Calculations on a single Cu adatom on Cu(111) with 25% of the surface-layer atoms replaced by Ge with transition-state theory on RPBE with r2SCAN+rVV10's prefactor (remark: not checked against measurements; the added element's arrangement is assumed; only a scale, as the barrier is under 3 kT) yield a rate per path of hopping in the easiest direction (250 °C) of 1.7e+11 s⁻¹ and a rate per path of hopping in the easiest direction (400 °C) of 2.8e+11 s⁻¹.

Calculations on a homoepitaxial Co adatom on Co(0001) under 1.5% biaxial tensile strain with transition-state theory on RPBE (remark: not checked against measurements) yield a rate per path of hopping in the easiest direction (25 °C) of 1.4e+10 s⁻¹ and a rate per path of hopping in the easiest direction (100 °C) of 4e+10 s⁻¹.

Calculations on one Cu atom adsorbed on two Rh monolayers grown pseudomorphically on Ir(111) with transition-state theory on PBEsol (remark: not checked against measurements; the added element's arrangement is assumed) yield a rate per path of hopping in the easiest direction (25 °C) of 1.9e+10 s⁻¹ and a rate per path of hopping in the easiest direction (100 °C) of 4.8e+10 s⁻¹.

Calculations on Pt_1 on Ag(111) with transition-state theory on PBEsol with r2SCAN+rVV10's prefactor (remark: the same calculation in r2SCAN+rVV10 missed its lab check on barriers; only a scale, as the barrier is under 3 kT) yield a rate per path of hopping in the easiest direction (25 °C) of 1.9e+11 s⁻¹, a rate per path of hopping in the easiest direction (100 °C) of 3e+11 s⁻¹, a rate per path of hopping in the easiest direction (250 °C) of 5e+11 s⁻¹ and a rate per path of hopping in the easiest direction (400 °C) of 6.7e+11 s⁻¹.

With transition-state theory on r2SCAN+rVV10, we obtain for a lone cobalt adatom on a pseudomorphic Ta monolayer film on Mo(110) (remark: not checked against measurements; functionals disagree on its spin; the added element's arrangement is assumed) a rate per path of hopping in the easiest direction (25 °C) of 240000 s⁻¹, a rate per path of hopping in the easiest direction (100 °C) of 6e+06 s⁻¹, a rate per path of hopping in the easiest direction (250 °C) of 2.4e+08 s⁻¹ and a rate per path of hopping in the easiest direction (400 °C) of 1.8e+09 s⁻¹.

Calculations on a single Pt adatom on 1 ML pseudomorphic Pt/W(110) with transition-state theory on RPBE with r2SCAN+rVV10's prefactor (remark: not checked against measurements; the added element's arrangement is assumed) yield a rate per path of hopping in the easiest direction (25 °C) of 2.2e+06 s⁻¹, a rate per path of hopping in the easiest direction (100 °C) of 3.1e+07 s⁻¹, a rate per path of hopping in the easiest direction (250 °C) of 6.2e+08 s⁻¹ and a rate per path of hopping in the easiest direction (400 °C) of 3.3e+09 s⁻¹.

Calculations on a single Ir adatom on Ta(110) under 1.5% of biaxial compression with transition-state theory on PBEsol with r2SCAN+rVV10's prefactor (remark: not checked against measurements) yield a rate per path of hopping in the easiest direction (25 °C) of 0.33 s⁻¹, a rate per path of hopping in the easiest direction (100 °C) of 110 s⁻¹, a rate per path of hopping in the easiest direction (250 °C) of 85000 s⁻¹ and a rate per path of hopping in the easiest direction (400 °C) of 3.4e+06 s⁻¹.

Calculations on a single Au adatom on Ti(0001) with transition-state theory on PBEsol (remark: the same calculation in r2SCAN+rVV10 missed its lab check on barriers; the program warned about an electronic state) yield a rate per path of hopping in the easiest direction (25 °C) of 2.3e+10 s⁻¹ and a rate per path of hopping in the easiest direction (100 °C) of 5.5e+10 s⁻¹.